1. GaSiGe2 (space group P1, No. 1), P1 configuration, 50% heteroatomic pairs: DFT (PBE) (remark: doubtful: it includes the strain energy of another functional's geometry) energy relative to the ordered P2 structure -7.175 meV per atom